Compound & Case & Functional & Remark & Ti 2p3/2 BE shift from the substrate signal [eV] \\
\hline
clean (100) surface of TiN & surface Ti atom (bonded to 5 N, and to Cl of the adsorbate; 0.1 Å above the adsorbate-free surface's top heavy atom) beside reacted ClF3 (split into Cl (on Ti) and 3 × F (on Ti)), surface coverage 0.86 nm⁻² & PBEsol ΔSCF on r2SCAN+rVV10 geometries & its lab check passed, but had no case like this; other products may be lower & 0.56 \\
bare C54-TiSi2(001) & surface Ti atom (bonded to 8 Si, and to O of the adsorbate; level with the adsorbate-free surface's top heavy atom; one of 2 alike) beside intact adsorbed CF3COOH, coverage 0.64 per nm² & RPBE ΔSCF on r2SCAN+rVV10 geometries & its lab check passed, but had no case like this; the thin slab distorts; the surface is metastable, as it has a lower form & 0.52 \\